Calculated properties

- Ge at the Ru(0001)/TiN(111) coincidence interface with Ti-terminated TiN, solute coverage 1 atom per 1.01 nm², 16:13 coincidence cell, 13.9° rotation, TiN strained 0.3% and 0.3%: r2SCAN (remark: this method missed its lab check; an idealized interface, with no sites tried inside the TiN; the conductor would break within itself first) Δ(2γ_int) per solute atom in the Rice-Wang model, solute on the Ru fracture surface (negative = embrittling) -0.97 eV, areal change in interface separation energy caused by the solute, solute left on the Ru surface -0.15 J/m^2
- Cr segregated at the Σ3 (112)[1-10] symmetric tilt grain boundary in fcc Cu, solute coverage of one atom per 0.63 nm²: RPBE (remark: only its sign in r2SCAN was checked against measurements) effect of solute on work of separation, per solute atom, Rice-Wang (positive = cohesion-enhancing, negative = embrittling), ground-state solute site on either fracture surface 0.26 eV
- W-for-Al substitution at the Σ5 (210)[001] symmetric tilt grain boundary in RuAl of CsCl type, solute coverage of one atom per 1.19 nm²: RPBE (remark: not checked against measurements) effect of solute on work of separation, per solute atom, Rice-Wang (positive = cohesion-enhancing, negative = embrittling), ground-state solute site on either fracture surface 0.05 eV
- Al at the Σ5 (310)[001] symmetric tilt grain boundary in bcc W, one solute atom per 0.79 nm²: r2SCAN (remark: only its sign was checked against measurements) effect of solute on work of separation, per solute atom, Rice-Wang (positive = cohesion-enhancing, negative = embrittling), ground-state solute site on either fracture surface -1.62 eV, ΔW_sep per unit area with the solute on its preferred fracture surface, at the most stable site -0.33 J/m^2
- substitutional S_Ti at the coincidence-site interface of C54-structure TiSi2(001) with TiN(111) terminated by N, one solute per 1.38 nm² of interface, 7:19 surface-cell match, rotation angle 4.2°, TiN under -3.1% and -3.6% in-plane strain, a shortest, c longest: PBEsol (remark: the same calculation in r2SCAN missed its lab check; an idealized interface, with no sites tried inside the TiN; may depend strongly on the coverage; the conductor would break within itself first; the fracture surfaces are metastable) ΔW_sep per solute atom (Rice-Wang), solute on the TiSi2 fracture surface, negative for embrittlement -3.71 eV
- W substituting for Si at the (131) twin boundary in C54 TiSi2, one solute atom per 0.73 nm², with a the shortest axis and c the longest: RPBE (remark: not checked against measurements) effect of solute on work of separation, per solute atom, Rice-Wang (positive = cohesion-enhancing, negative = embrittling), ground-state solute site on either fracture surface 0.10 eV
- substitutional Ti on the Ni sublattice at the NiAl(110)/N-terminated wurtzite AlN(000-1) coincidence interface, solute coverage 1 atom per 0.93 nm², 8:11 coincidence cell, 12.4° rotation, AlN strained 3.7% and -2.7%: r2SCAN (remark: this method missed its lab check; an idealized interface, with no sites tried inside the AlN; the conductor would break within itself first) ΔW_sep per solute atom (Rice-Wang), solute on the NiAl fracture surface, negative for embrittlement -0.60 eV, change in Griffith work of interfacial separation due to the solute, per unit area, solute on the NiAl free surface after cleavage -0.10 J/m^2
- S substituting for Al at the RuAl(110)/N-terminated TiN(111) coincidence interface, solute coverage 1 atom per 1.64 nm², 13:21 coincidence cell, 11.3° rotation, TiN strained 1.7% and -1.2%: r2SCAN (remark: this method missed its lab check; an idealized interface, with no sites tried inside the TiN; the host has moments that may be an artifact; may not be fully relaxed) ΔW_sep per solute atom (Rice-Wang), solute on the TiN fracture surface, negative for embrittlement 2.28 eV, change in Griffith work of interfacial separation due to the solute, per unit area, solute on the TiN free surface after cleavage 0.22 J/m^2
- O interstitial segregant at the (112)[1-10] symmetrical tilt grain boundary in C11b-type MoSi2, solute coverage of one atom per 0.82 nm²: PBEsol (remark: not checked against measurements) effect of solute on work of separation, per solute atom, Rice-Wang (positive = cohesion-enhancing, negative = embrittling), ground-state solute site on either fracture surface -2.55 eV
- interstitial O at the Σ5 (210)[001] symmetric tilt grain boundary in L12 Al3Sc, solute coverage of one atom per 1.12 nm²: PBEsol (remark: not checked against measurements) effect of solute on work of separation, per solute atom, Rice-Wang (positive = cohesion-enhancing, negative = embrittling), ground-state solute site on either fracture surface -0.89 eV
- Ar at the (10-11)[1-210] symmetric tilt grain boundary in hcp Ru, one solute atom per 0.66 nm²: PBEsol (remark: only its sign in r2SCAN was checked against measurements) Rice-Wang change in work of separation per solute atom, solute left in its as-cleaved position (negative if embrittling) -6.32 eV
- Zn at the coincidence interface of Mo(110) with N-terminated TiN(111), one solute atom per 0.98 nm², matched at 14:13 surface cells, rotated by 0.8°, TiN strained by 0.2% and -2.7%: RPBE (remark: the same calculation in r2SCAN missed its lab check; an idealized interface, with no sites tried inside the TiN; the fracture surfaces are metastable) Δ(2γ_int) per solute atom in the Rice-Wang model, solute on the Mo fracture surface (negative = embrittling) -1.28 eV
- Nb at the Mo(110)/TaN(0001) coincidence interface with N-terminated WC-type TaN, solute coverage 1 atom per 1.05 nm², 15:14 coincidence cell, 0.4° rotation, TaN strained 1.4% and -0.7%: RPBE (remark: the same calculation in r2SCAN missed its lab check; an idealized interface, with no sites tried inside the TaN; the fracture surfaces are metastable) Δ(2γ_int) per solute atom in the Rice-Wang model, solute on the Mo fracture surface (negative = embrittling) 0.42 eV
- In at the coincidence interface of Ru(0001) with Al-terminated α-Al2O3(0001), one solute atom per 0.76 nm², matched at 3:1 surface cells, rotated by 30°, Al2O3 strained by -1.6% and -1.6%: r2SCAN (remark: this method missed its lab check; an idealized interface, with no sites tried inside the Al2O3; the cell's two interfaces act on each other across the thin layer; a lower structure may exist; a lower, rearranged form isn't counted) Δ(2γ_int) per solute atom in the Rice-Wang model, solute on the Ru fracture surface (negative = embrittling) -2.58 eV, areal change in interface separation energy caused by the solute, solute left on the Ru surface -0.54 J/m^2
- Zn at the coincidence interface of Ir(111) with N-terminated TiN(111), one solute atom per 1.02 nm², matched at 16:13 surface cells, rotated by 13.9°, TiN strained by 0.8% and 0.8%: r2SCAN (remark: this method missed its lab check; an idealized interface, with no sites tried inside the TiN) Δ(2γ_int) per solute atom in the Rice-Wang model, solute on the Ir fracture surface (negative = embrittling) -1.41 eV, areal change in interface separation energy caused by the solute, solute left on the Ir surface -0.22 J/m^2
- Mn substituting for Al at the coincidence interface of Al-terminated θ-CuAl2(001) with Ta-terminated WC-type TaN(0001), one solute atom per 1.08 nm², matched at 3:15 surface cells, rotated by 15°, TaN strained by 0.1% and -3.7%: r2SCAN (remark: this method missed its lab check; an idealized interface, with no sites tried inside the TaN; the fracture surfaces are metastable; the host has moments that may be an artifact; the conductor would break within itself first) ΔW_sep per solute atom (Rice-Wang), solute on the CuAl2 fracture surface, negative for embrittlement -0.69 eV, change in Griffith work of interfacial separation due to the solute, per unit area, solute on the CuAl2 free surface after cleavage -0.10 J/m^2